Computed values

formula; space group; system; functional; perpendicular strain ε⊥ along the (110) normal [%]
chalcopyrite magnesium silicon arsenide; #122; -2% biaxial strain parallel to (110); r2SCAN meta-GGA; 1.766
K2CdSnS4 (potassium cadmium tin sulfide); #121; +0.5% biaxial strain parallel to (110); r2SCAN meta-GGA; -0.340
Hf3Si2 (hafnium silicide); #127; -1% biaxial strain parallel to (110); r2SCAN meta-GGA; 0.658
MnFe2ZnN (manganese iron zinc nitride); #123; -1% biaxial strain parallel to (110); r2SCAN meta-GGA; 0.794
ZrWCoSi2 (zirconium tungsten cobalt silicide); #119; +3% biaxial strain parallel to (110); r2SCAN meta-GGA; -1.785
ditantalum silicide; #140; -1.2% biaxial strain parallel to (110); r2SCAN meta-GGA; 0.863
BaAu2GaGe; I-4m2; -2.25% biaxial strain in the (110) plane; r2SCAN meta-GGA; 3.291
Co2HfSi2 (cobalt hafnium silicide); #139; -1% biaxial strain parallel to (110); r2SCAN meta-GGA; 0.603
B2NP; #115; -1.5% biaxial strain parallel to (110); r2SCAN meta-GGA; 0.641
Zr2Si2TeSe; #99; +1% biaxial strain parallel to (110); r2SCAN meta-GGA; -0.295
MnFe2Co3; P4/mmm; +1.2% biaxial strain in the (110) plane; r2SCAN meta-GGA; -0.677
paratellurite (tellurium dioxide); -; -3% biaxial strain parallel to (110); r2SCAN meta-GGA; 0.217